Computed values

- amorphous SiO2 with 4.1 OH per nm², reaction O-[C4H12NSi]* + Hf(OiPr)4 → O-Hf(OiPr)3* + [C4H12NSi]OiPr (Hf(OiPr)4 = tetraisopropoxohafnium) at a full inhibitor layer of bis(dimethylamino)dimethylsilane (bound by SiMe2(NMe2)2 + H* → SiC4H12N* + C2H7N; 2.1 per nm²), 1.45 nm² cell: r2SCAN+rVV10 (remark: not checked against measurements; an unconfirmed saddle; one patch of a glass that a learned potential made; the slab has a lower form) transition-state energy relative to the separated reactants 0.58 eV, barrier height measured from the adsorbed state 1.71 eV
- clean Ru(0001), reaction HfCp(NMe2)3 → C11H22HfN3* + H* (by C-H scission; HfCp(NMe2)3 = (cyclopentadienyl)tris(dimethylamido)hafnium) at a full inhibitor layer of 1,3-dimethylimidazol-2-ylidene (bound by IMe → C5H7N2* + ½ H2; 3.8 per nm²), 1.57 nm² cell: rev-vdW-DF2//r2SCAN+rVV10 (remark: not checked against measurements; from a constrained structure, not a true saddle) transition-state energy relative to the separated reactants 3.36 eV, barrier height measured from the adsorbed state 3.95 eV, E<sub>TS</sub>(inhibited) − E<sub>TS</sub>(uninhibited), each at its best site 5.69 eV
- clean W(110), reaction Mo(PhEt)2 → C16H19Mo* + H* (by C-H scission; Mo(PhEt)2 = bis(ethylbenzene)molybdenum) at a full inhibitor layer of acetylacetone (enol) (bound by Hacac → C5H7O2* + ½ H2; 2.7 per nm²), less one molecule per cell,, 1.48 nm² cell: r2SCAN+rVV10 (remark: not checked against measurements) transition-state energy relative to the separated reactants -0.99 eV, barrier height measured from the adsorbed state 0.05 eV, E<sub>TS</sub>(inhibited) − E<sub>TS</sub>(uninhibited), each at its best site 2.92 eV, reaction energy with the products still adsorbed, referenced to the separated reactants -2.13 eV
- a-HfO<sub>2</sub> with a surface OH coverage of 6.7 per nm², reaction O-H* + HfCp(NMe2)3 → O-Hf(C5H5)(NMe2)2* + HNMe2 (HfCp(NMe2)3 = (cyclopentadienyl)tris(dimethylamido)hafnium) at a full inhibitor layer of butanoic acid (bound by nPrCOOH + OH* → C4H7O2* + H2O; 5.0 per nm²), 1.19 nm² cell: optB88-vdW//r2SCAN+rVV10 (remark: not checked against measurements; from a constrained structure, not a true saddle; one patch of a glass that a learned potential made) transition-state energy relative to the separated reactants 7.97 eV, barrier height measured from the adsorbed state 9.04 eV, E<sub>TS</sub>(inhibited) − E<sub>TS</sub>(uninhibited), each at its best site 9.71 eV
- amorphous Al2O3 with 7.2 OH per nm², reaction Mo(CO)6 → Mo(CO)5* + CO at a full inhibitor layer of 1-octanethiol (bound by OctSH + OH* → C8H17S* + H2O; 4.5 per nm²), 1.11 nm² cell: optB88-vdW//r2SCAN+rVV10 (remark: not checked against measurements; from a constrained structure, not a true saddle; one patch of a glass that a learned potential made; the slab has a lower form) transition-state energy relative to the separated reactants 4.05 eV, barrier height measured from the adsorbed state 4.66 eV
- F-doped silicon oxide (SiOF) with 7 at.% F (amorphous Si<sub>36</sub>F<sub>8</sub>O<sub>68</sub> model), reaction Si-F + H2 → Si-H + HF of one molecule with one Si-F bond, at one 1.59 Å bond picked as typical, with the attacked Si bonded to 1 F and 3 O, and the leaving F to 1 Si: r2SCAN+rVV10 (remark: barely checked against measurements; the glass is a bond-switching model; probably about 0.2 eV too low, to judge by coupled cluster on molecules) E<sub>TS</sub> (vs. free gas + empty glass) 2.56 eV, barrier to reaction from the molecule's energetically most favourable state beside the bond 2.66 eV
- clean TiN(100) surface, reaction Ru(tmm)(CO)3 → Ru(tmm)(CO)2* + CO* (Ru(tmm)(CO)3 = tricarbonyl(trimethylenemethane)ruthenium) at a full inhibitor layer of methanethiol (bound by MeSH → CH3S* + ½ H2; 6.2 per nm²), less one molecule per cell,, 1.78 nm² cell: optB88-vdW//r2SCAN+rVV10 (remark: not checked against measurements; an unconfirmed saddle; other bonds change too) transition-state energy relative to the separated reactants 1.96 eV, barrier height measured from the adsorbed state 2.38 eV, E<sub>TS</sub>(inhibited) − E<sub>TS</sub>(uninhibited), each at its best site 2.53 eV
- a-Ta<sub>2</sub>O<sub>5</sub> with a surface OH coverage of 4.7 per nm², reaction O-H* + MoCl5 → O-MoCl4* + HCl at a full inhibitor layer of bis(dimethylamino)dimethylsilane (bound by SiMe2(NMe2)2 + H* → SiC4H12N* + C2H7N; 3.1 per nm²), less one molecule per cell,, 1.27 nm² cell: optB88-vdW//r2SCAN+rVV10 (remark: not checked against measurements; an unconfirmed saddle; one patch of a glass that a learned potential made; other bonds change too; the slab has a lower form) transition-state energy relative to the separated reactants -0.79 eV, E<sub>TS</sub>(inhibited) − E<sub>TS</sub>(uninhibited), each at its best site 1.32 eV
- a-Hf<sub>2</sub>Si<sub>2</sub>O<sub>5</sub>N<sub>2</sub>, reaction Si-O + H2O → Si-OH + H-O of one molecule with one Si-O bond, lowest found in a search over such bonds: rev-vdW-DF2 on r2SCAN+rVV10 geometries (remark: barely checked against measurements; a learned potential made the glass; probably about 0.2 eV too low, to judge by coupled cluster on molecules; the search is unsure in glasses with a metal; the attacked bond doesn't fully break) E<sub>TS</sub> (vs. free gas + empty glass) -0.08 eV
- amorphous WO<sub>3</sub> with an OH density of 4.1 nm⁻², as a model of native W oxide, reaction [C2H3O2]* + MoO2Cl2 → Cl* + [C2H3O2]MoO2Cl at a full inhibitor layer of acetic acid (bound by AcOH + OH* → C2H3O2* + H2O; 3.4 per nm²), less one molecule per cell,, 1.46 nm² cell: rev-vdW-DF2//r2SCAN+rVV10 (remark: not checked against measurements; from a constrained structure, not a true saddle; one patch of a glass that a learned potential made) transition-state energy relative to the separated reactants 1.39 eV, barrier height measured from the adsorbed state 2.03 eV
- clean Cu(111), reaction [C4H9O3P]H* + RuCp2 → [C4H9O3P]Ru(C5H5)* + CpH (RuCp2 = bis(cyclopentadienyl)ruthenium) at a full inhibitor layer of butylphosphonic acid (bound by BuPO3H2 → PC4H10O3* + ½ H2; 5.4 per nm²), less one molecule per cell,, 1.48 nm² cell: r2SCAN+rVV10 (remark: not checked against measurements; a higher saddle may lie on the way; from a constrained structure, not a true saddle; the reference layer relaxed to a lower form) transition-state energy relative to the separated reactants 2.76 eV, barrier height measured from the adsorbed state 3.27 eV
- a-Si<sub>3</sub>N<sub>4</sub>, reaction Si-N + NH3 → Si-NH2 + H-N of one molecule with one Si-N bond, at one 1.65 Å bond picked for a low transition state and for a low product, with the attacked Si bonded to 4 N, and the leaving N to 3 Si at angles of 118° and 132° to the bond: rev-vdW-DF2 on r2SCAN+rVV10 geometries (remark: barely checked against measurements; a learned potential made the glass; probably about 0.2 eV too low, to judge by coupled cluster on molecules; the attacked bond doesn't fully break) E<sub>TS</sub> (vs. free gas + empty glass) 0.63 eV, barrier to reaction from the molecule's energetically most favourable state beside the bond 1.30 eV
- clean Mo(110), reaction [C5H7O2]* + MoOF4 → F* + [C5H7O2]MoOF3* at a full inhibitor layer of acetylacetone (enol) (bound by Hacac → C5H7O2* + ½ H2; 3.3 per nm²), 1.54 nm² cell: optB88-vdW//r2SCAN+rVV10 (remark: not checked against measurements; from a constrained structure, not a true saddle) transition-state energy relative to the separated reactants -0.08 eV
- amorphous SiOCN with 11 at.% H (Si<sub>40</sub>O<sub>40</sub>N<sub>18</sub>C<sub>10</sub>H<sub>14</sub> model), reaction Si-O + HF → Si-F + H-O of one molecule with one Si-O bond, lowest found in a search over such bonds: r2SCAN+rVV10 (remark: barely checked against measurements; the glass is a bond-switching model; probably about 0.2 eV too low, to judge by coupled cluster on molecules) E<sub>TS</sub> (vs. free gas + empty glass) 0.09 eV
- a-MoO<sub>3</sub> with 4.1 OH/nm² (Mo native oxide model), reaction O-H* + HfCl4 → O-HfCl3* + HCl at a full inhibitor layer of (dimethylamino)trimethylsilane (bound by SiMe3(NMe2) + H* → SiC3H9* + C2H7N; 2.7 per nm²), less one molecule per cell,, 1.46 nm² cell: r2SCAN+rVV10 (remark: not checked against measurements; a surface atom is drawn up, over an unknown barrier; an unconfirmed saddle; one patch of a glass that a learned potential made) transition-state energy relative to the separated reactants -0.49 eV, barrier height measured from the adsorbed state 0.69 eV, E<sub>TS</sub>(inhibited) − E<sub>TS</sub>(uninhibited), each at its best site 0.19 eV
- Cu<sub>2</sub>O(100) slab with 5.6 bridge-bonded OH per nm² (native Cu oxide model), reaction O-H* + RuO4 → O-RuO3(OH)*, 1.43 nm² cell: r2SCAN+rVV10 (remark: this method missed its lab check on barriers; a lower path may exist; a structure isn't fully relaxed; the path was followed in a higher electronic state) transition-state energy relative to the separated reactants -1.33 eV
- hydrogenated amorphous silicon carbonitride (SiCN:H) with 39% H (modelled as Si36N22C28H54), reaction Si-N + HF → Si-F + H-N of one molecule with one Si-N bond, at one 1.72 Å bond picked as typical, with the attacked Si bonded to 3 N and 1 C, and the leaving N to 1 H and 2 Si at angles of 118° and 128° to the bond: PBE0-D3(BJ) on r2SCAN+rVV10 geometries (remark: barely checked against measurements; the glass is a bond-switching model; other bonds change too; probably about 0.2 eV too low, to judge by coupled cluster on molecules; the highest of 3 saddles; a higher saddle may lie on the way) E<sub>TS</sub> (vs. free gas + empty glass) 0.78 eV, barrier to reaction from the molecule's energetically most favourable state beside the bond 1.08 eV
- phosphosilicate glass with one P to eight Si (modelled as Si32P4O74), reaction P-O + H2O → P-OH + H-O of one molecule with one P-O bond, at one 1.57 Å bond picked as typical, with the attacked P bonded to 4 O, and the leaving O to 1 P and 1 Si at an angle of 132° to the bond: rev-vdW-DF2 on r2SCAN+rVV10 geometries (remark: barely checked against measurements; the glass is a bond-switching model; probably about 0.2 eV too low, to judge by coupled cluster on molecules; the highest of 2 saddles; the H passes by way of another atom; a higher saddle may lie on the way) E<sub>TS</sub> (vs. free gas + empty glass) 1.52 eV, barrier to reaction from the molecule's energetically most favourable state beside the bond 2.05 eV
- hydroxylated monoclinic ZrO2(-111), with 4.5 bridging OH per nm², reaction O-H* + MoO2Cl2 → O-MoO2Cl* + HCl at a full inhibitor layer of butylphosphonic acid (bound by BuPO3H2 + OH* → PC4H10O3* + H2O; 4.5 per nm²), less one molecule per cell,, 1.33 nm² cell: HSE06-D3(BJ)//r2SCAN+rVV10 (remark: not checked against measurements; from a constrained structure, not a true saddle; the reference layer relaxed to a lower form) transition-state energy relative to the separated reactants 0.17 eV, barrier height measured from the adsorbed state 1.19 eV, E<sub>TS</sub>(inhibited) − E<sub>TS</sub>(uninhibited), each at its best site 2.50 eV